First-principles data

* Li2AgAsS4 [I-42m]: PET-OMat-S (machine-learned potential) single-crystal elastic constant C44 16.41 GPa, ν (Hill average) 0.321, isotropic aggregate VP 4.203 km/s, aggregate shear-wave velocity VS 2.158 km/s, elastic-constant Debye temperature TD 259.4 K
* trigonal HgLiSBr [P3m1]: PET-OMat-S (machine-learned potential) single-crystal elastic constant C44 6.98 GPa, ν (Hill average) 0.351, isotropic aggregate VP 2.991 km/s, aggregate shear-wave velocity VS 1.434 km/s, elastic-constant Debye temperature TD 160.3 K
* CsBiIn2Br6 [R3]: PET-OMat-S (machine-learned potential) single-crystal elastic constant C44 3.61 GPa, ν (Hill average) 0.416
* TiZrGe2As2 [P4mm]: MACE-MPA-0 (machine-learned potential) single-crystal elastic constant C44 37.87 GPa, ν (Hill average) 0.280, isotropic aggregate VP 5.441 km/s, aggregate shear-wave velocity VS 3.009 km/s, elastic-constant Debye temperature TD 384.0 K
* tetragonal magnesium gallium selenide (MgGa2Se4) [P-42m]: PET-OMat-S (machine-learned potential) single-crystal elastic constant C44 22.52 GPa, ν (Hill average) 0.272, isotropic aggregate VP 3.866 km/s, aggregate shear-wave velocity VS 2.163 km/s, elastic-constant Debye temperature TD 241.4 K
* tetragonal Sn2TiZrHf4 [I4/mmm]: PET-OMat-S (machine-learned potential) single-crystal elastic constant C44 63.15 GPa, max. Γ phonon freq. (computed cell) 180.8 cm-1, energy of mixing ΔE_mix (reference states: Zr5TiSn2 and Hf5TiSn2, both in space group I4/mmm) 4.027 meV per atom, ν (Hill average) 0.362, isotropic aggregate VP 3.700 km/s, aggregate shear-wave velocity VS 1.718 km/s
* hexagonal V4SiSnC2 [P-6m2]: PET-MAD-S 1.6 (machine-learned potential) single-crystal elastic constant C44 127.3 GPa, ν (Hill average) 0.276, isotropic aggregate VP 6.798 km/s, aggregate shear-wave velocity VS 3.782 km/s, elastic-constant Debye temperature TD 543.5 K
* rhombohedral Zn3Cu2O5 [R3m]: SevenNet-0 (machine-learned potential) single-crystal elastic constant C44 22.64 GPa, ν (Hill average) 0.403, isotropic aggregate VP 5.411 km/s, aggregate shear-wave velocity VS 2.177 km/s, elastic-constant Debye temperature TD 319.6 K
* PtAg [P-6m2]: PET-OMAD-S (machine-learned potential) single-crystal elastic constant C44 28.59 GPa, ν (Hill average) 0.359, isotropic aggregate VP 3.982 km/s, aggregate shear-wave velocity VS 1.868 km/s, elastic-constant Debye temperature TD 250.2 K
* cubic RuV2Ti [F-43m]: AM05 single-crystal elastic constant C44 60.66 GPa, ν (Hill average) 0.347, isotropic aggregate VP 6.448 km/s, aggregate shear-wave velocity VS 3.120 km/s, elastic-constant Debye temperature TD 437.3 K
* tetragonal CoFeTa4 [I422]: EAM (force field) single-crystal elastic constant C44 52.34 GPa, ν (Hill average) 0.356, isotropic aggregate VP 3.882 km/s, aggregate shear-wave velocity VS 1.834 km/s, elastic-constant Debye temperature TD 245.3 K
* trigonal Ga2In2As3Sb [P3m1]: PET-OMat-S (machine-learned potential) single-crystal elastic constant C44 22.28 GPa, ν (Hill average) 0.282, empirically predicted hardness HV 3.611 GPa, isotropic aggregate VP 3.878 km/s, aggregate shear-wave velocity VS 2.137 km/s, elastic-constant Debye temperature TD 232.5 K
* YNiMnZn [R3m]: SevenNet-l3i5 (machine-learned potential) (remark: doubtful: it relaxed to a cell whose proportions differ from the given one's by over 8%) single-crystal elastic constant C44 29.89 GPa, ν (Hill average) 0.376, isotropic aggregate VP 4.503 km/s, aggregate shear-wave velocity VS 2.008 km/s, elastic-constant Debye temperature TD 255.0 K
* rhombohedral Ba2NI [R-3m]: PET-OMAD-S (machine-learned potential) single-crystal elastic constant C44 24.26 GPa, ν (Hill average) 0.275, isotropic aggregate VP 3.347 km/s, aggregate shear-wave velocity VS 1.864 km/s, elastic-constant Debye temperature TD 197.3 K
* rhombohedral Lu3S2 [R-3m]: PET-OMat-S (machine-learned potential) single-crystal elastic constant C44 57.98 GPa, ν (Hill average) 0.256, isotropic aggregate VP 3.991 km/s, aggregate shear-wave velocity VS 2.286 km/s, elastic-constant Debye temperature TD 269.3 K
* rhombohedral PbCaLi2Br6 [R3]: PET-OMAD-S (machine-learned potential) single-crystal elastic constant C44 10.51 GPa, ν (Hill average) 0.315, isotropic aggregate VP 2.773 km/s, aggregate shear-wave velocity VS 1.440 km/s, elastic-constant Debye temperature TD 158.4 K
* tetragonal GaMn2LiO4 [I-42m]: PBEsol (remark: not the ground state) single-crystal elastic constant C44 40.37 GPa, highest spin magnetic moment among all atomic sites 4.056 μ_B, ν (Hill average) 0.375, isotropic aggregate VP 5.687 km/s, aggregate shear-wave velocity VS 2.547 km/s, elastic-constant Debye temperature TD 373.8 K
* cubic VAlSr2O6 [Fm-3m]: N12 single-crystal elastic constant C44 142.4 GPa, ν (Hill average) 0.238, isotropic aggregate VP 8.001 km/s, aggregate shear-wave velocity VS 4.692 km/s, elastic-constant Debye temperature TD 702.0 K
* tetragonal Al4PAsSb2 [I-4]: PET-MAD-S 1.6 (machine-learned potential) single-crystal elastic constant C44 45.69 GPa, ν (Hill average) 0.259, empirically predicted hardness HV 5.242 GPa, isotropic aggregate VP 5.336 km/s, aggregate shear-wave velocity VS 3.043 km/s, elastic-constant Debye temperature TD 342.9 K
* tetragonal PdCoNbSi2 [I-4m2]: PET-OMat-S (machine-learned potential) single-crystal elastic constant C44 60.96 GPa, ν (Hill average) 0.323, isotropic aggregate VP 6.165 km/s, aggregate shear-wave velocity VS 3.151 km/s, elastic-constant Debye temperature TD 434.9 K
* hexagonal GaV4AgC2 [P-6m2]: PET-OMAD-S (machine-learned potential) single-crystal elastic constant C44 63.49 GPa, ν (Hill average) 0.300, isotropic aggregate VP 6.130 km/s, aggregate shear-wave velocity VS 3.274 km/s, elastic-constant Debye temperature TD 477.3 K
* rhombohedral copper indium sulfide (CuInS2) [R3m]: PET-OMAD-S (machine-learned potential) single-crystal elastic constant C44 12.84 GPa, ν (Hill average) 0.357, isotropic aggregate VP 4.412 km/s, aggregate shear-wave velocity VS 2.082 km/s, elastic-constant Debye temperature TD 254.1 K [experimental value: CuInS2 (chalcopyrite, I-42d): Debye temperature = 264 K]
* BaYSb [P4/nmm]: PET-OMat-S (machine-learned potential) single-crystal elastic constant C44 12.24 GPa, ν (Hill average) 0.280, isotropic aggregate VP 3.105 km/s, aggregate shear-wave velocity VS 1.716 km/s, elastic-constant Debye temperature TD 171.5 K
* rhombohedral AlB4N5 [R3m]: PET-OMat-S+D3(BJ) (machine-learned potential) single-crystal elastic constant C44 205.7 GPa, ν (Hill average) 0.180, empirically predicted hardness HV 39.09 GPa, isotropic aggregate VP 13.84 km/s, aggregate shear-wave velocity VS 8.651 km/s, elastic-constant Debye temperature TD 1503 K
* hexagonal ZnTiGe [P-6m2]: SevenNet-l3i5 (machine-learned potential) single-crystal elastic constant C44 42.69 GPa, ν (Hill average) 0.456
* LaIr2Ga2 [I4/mmm]: MACE-MPA-0 (machine-learned potential) single-crystal elastic constant C44 46.50 GPa, ν (Hill average) 0.310, isotropic aggregate VP 3.830 km/s, aggregate shear-wave velocity VS 2.009 km/s, elastic-constant Debye temperature TD 249.6 K
* Sr2HfSe4 [I4/mmm]: SevenNet-l3i5 (machine-learned potential) single-crystal elastic constant C44 5.97 GPa, ν (Hill average) 0.374, isotropic aggregate VP 3.639 km/s, aggregate shear-wave velocity VS 1.634 km/s, elastic-constant Debye temperature TD 176.8 K
* tetragonal Al7CdLa2 [P4mm]: PET-OMAD-S (machine-learned potential) single-crystal elastic constant C44 18.76 GPa, ν (Hill average) 0.354, isotropic aggregate VP 4.527 km/s, aggregate shear-wave velocity VS 2.152 km/s, elastic-constant Debye temperature TD 261.2 K
* trigonal Ca2SrS3 [P-3m1]: PET-OMat-S+D3(BJ) (machine-learned potential) single-crystal elastic constant C44 48.41 GPa, ν (Hill average) 0.227, isotropic aggregate VP 5.983 km/s, aggregate shear-wave velocity VS 3.557 km/s, elastic-constant Debye temperature TD 407.4 K
* trigonal TiTa2SiC4 [P3m1]: PET-OMAD-S (machine-learned potential) single-crystal elastic constant C44 60.47 GPa, ν (Hill average) 0.326, isotropic aggregate VP 6.159 km/s, aggregate shear-wave velocity VS 3.128 km/s, elastic-constant Debye temperature TD 446.0 K
* tetragonal Al5P4As [I-4m2]: PET-OMat-S (machine-learned potential) single-crystal elastic constant C44 58.26 GPa, ν (Hill average) 0.260, empirically predicted hardness HV 6.852 GPa, isotropic aggregate VP 7.348 km/s, aggregate shear-wave velocity VS 4.185 km/s, elastic-constant Debye temperature TD 498.9 K
* tetragonal Y2SbO2 [I4/mmm]: SevenNet-l3i5 (machine-learned potential) single-crystal elastic constant C44 12.76 GPa, ν (Hill average) 0.353, isotropic aggregate VP 4.449 km/s, aggregate shear-wave velocity VS 2.122 km/s, elastic-constant Debye temperature TD 261.2 K